First-principles data

Calculations on Ni4Zn3Al intermetallic (I4/mmm) with PBEsol yield a single-crystal elastic constant C33 of 207.9 GPa, a single-crystal elastic constant C44 of 120.5 GPa, a ν (Hill average) of 0.309, a speed of sound (longitudinal, polycrystalline) of 5.762 km s⁻¹, a S-wave velocity of the polycrystalline material of 3.031 km s⁻¹ and a Debye temperature from elastic wave velocities of 446.7 K. With PBEsol, we obtain for MgAl2GeN4 (I-42m) a single-crystal elastic constant C33 of 234.3 GPa, a single-crystal elastic constant C44 of 155.8 GPa, a ν (Hill average) of 0.267, a speed of sound (longitudinal, polycrystalline) of 8.980 km s⁻¹, a S-wave velocity of the polycrystalline material of 5.065 km s⁻¹ and a Debye temperature from elastic wave velocities of 752.2 K. With PBEsol, we obtain for C2Sn2Ti3V (P3m1) a single-crystal elastic constant C33 of 282.1 GPa, a single-crystal elastic constant C44 of 108.0 GPa, a ν (Hill average) of 0.231, a speed of sound (longitudinal, polycrystalline) of 6.521 km s⁻¹, a S-wave velocity of the polycrystalline material of 3.856 km s⁻¹ and a Debye temperature from elastic wave velocities of 525.5 K. With PBEsol, we obtain for Sr4PtAu intermetallic (P4/mmm) a single-crystal elastic constant C33 of 67.28 GPa, a single-crystal elastic constant C44 of 3.62 GPa, a direction-averaged Drude plasma frequency of 3.221 eV, a bare in-plane plasma frequency ω_p,ab of 3.203 eV, a Drude plasma energy ħω_p along the c axis of 3.259 eV and an orientation-averaged ρλ product of 23.16 10⁻¹⁶ Ω m². With PBEsol, we obtain for KBiF4 (P4/mmm) a single-crystal elastic constant C33 of 82.82 GPa, a single-crystal elastic constant C44 of 21.04 GPa, a ν (Hill average) of 0.297, a speed of sound (longitudinal, polycrystalline) of 4.224 km s⁻¹, a S-wave velocity of the polycrystalline material of 2.270 km s⁻¹ and a Debye temperature from elastic wave velocities of 297.8 K. With PBEsol, we obtain for LiAgPb2Br6 (R3) a single-crystal elastic constant C33 of 28.91 GPa, a single-crystal elastic constant C44 of 7.38 GPa, a ν (Hill average) of 0.386, a speed of sound (longitudinal, polycrystalline) of 2.412 km s⁻¹, a S-wave velocity of the polycrystalline material of 1.039 km s⁻¹ and a Debye temperature from elastic wave velocities of 112.8 K. Calculations on K2SrMgBi2 (P-4m2) with PBE0 yield a single-crystal elastic constant C33 of 31.14 GPa, a single-crystal elastic constant C44 of 7.31 GPa, a ν (Hill average) of 0.268, a speed of sound (longitudinal, polycrystalline) of 2.740 km s⁻¹, a S-wave velocity of the polycrystalline material of 1.542 km s⁻¹ and a Debye temperature from elastic wave velocities of 150.0 K. With LDA, we obtain for SnZnS2 (tin zinc sulfide) (R-3m) a single-crystal elastic constant C33 of 116.8 GPa, a single-crystal elastic constant C44 of 35.63 GPa, a ν (Hill average) of 0.345, a speed of sound (longitudinal, polycrystalline) of 4.702 km s⁻¹, a S-wave velocity of the polycrystalline material of 2.288 km s⁻¹ and a Debye temperature from elastic wave velocities of 286.3 K. Calculations on BaMg2Au2 intermetallic (I4/mmm) with PBEsol yield a single-crystal elastic constant C33 of 76.68 GPa, a single-crystal elastic constant C44 of 22.13 GPa, a ν (Hill average) of 0.341, a speed of sound (longitudinal, polycrystalline) of 3.131 km s⁻¹, a S-wave velocity of the polycrystalline material of 1.540 km s⁻¹ and a Debye temperature from elastic wave velocities of 177.3 K. Calculations on NaAlAsH (P63mc) with PBE0 yield a single-crystal elastic constant C33 of 43.99 GPa, a single-crystal elastic constant C44 of 19.58 GPa, a ν (Hill average) of 0.222, a speed of sound (longitudinal, polycrystalline) of 5.121 km s⁻¹, a S-wave velocity of the polycrystalline material of 3.061 km s⁻¹ and a Debye temperature from elastic wave velocities of 379.8 K. Calculations on BaCaCu2P2 (barium calcium copper phosphide) (P-3m1) with PBEsol yield a single-crystal elastic constant C33 of 94.66 GPa, a single-crystal elastic constant C44 of 44.63 GPa, a ν (Hill average) of 0.245, a speed of sound (longitudinal, polycrystalline) of 5.152 km s⁻¹, a S-wave velocity of the polycrystalline material of 2.996 km s⁻¹ and a Debye temperature from elastic wave velocities of 364.6 K. Calculations on NbMo2RuN4 (niobium molybdenum ruthenium nitride) (P3m1) with PBEsol yield a single-crystal elastic constant C33 of 606.0 GPa, a single-crystal elastic constant C44 of 126.8 GPa, a ν (Hill average) of 0.291, a speed of sound (longitudinal, polycrystalline) of 7.444 km s⁻¹, a S-wave velocity of the polycrystalline material of 4.038 km s⁻¹ and a Debye temperature from elastic wave velocities of 622.5 K. With PBEsol, we obtain for Sc3Zn2Cd intermetallic (P4/mmm) a single-crystal elastic constant C33 of 105.8 GPa, a single-crystal elastic constant C44 of 70.29 GPa, a direction-averaged Drude plasma frequency of 3.601 eV, a bare in-plane plasma frequency ω_p,ab of 3.661 eV, a Drude plasma energy ħω_p along the c axis of 3.478 eV and an orientation-averaged ρλ product of 12.84 10⁻¹⁶ Ω m². With PBEsol, we obtain for CaGeK2O4 (I-4) a single-crystal elastic constant C33 of 37.45 GPa, a single-crystal elastic constant C44 of 23.02 GPa, a ν (Hill average) of 0.355, a speed of sound (longitudinal, polycrystalline) of 4.535 km s⁻¹, a S-wave velocity of the polycrystalline material of 2.150 km s⁻¹ and a Debye temperature from elastic wave velocities of 277.9 K. Calculations on N2OZr2 (I4/mmm) with PBEsol yield a single-crystal elastic constant C33 of 273.3 GPa, a single-crystal elastic constant C44 of 17.64 GPa, a ν (Hill average) of 0.385, a speed of sound (longitudinal, polycrystalline) of 6.965 km s⁻¹, a S-wave velocity of the polycrystalline material of 3.008 km s⁻¹ and a Debye temperature from elastic wave velocities of 389.6 K. With PBEsol, we obtain for Sc6InAgZn4 intermetallic (I4/mmm) a single-crystal elastic constant C33 of 110.5 GPa, a single-crystal elastic constant C44 of 67.24 GPa, a ν (Hill average) of 0.291, a speed of sound (longitudinal, polycrystalline) of 4.975 km s⁻¹, a S-wave velocity of the polycrystalline material of 2.699 km s⁻¹ and a Debye temperature from elastic wave velocities of 337.0 K.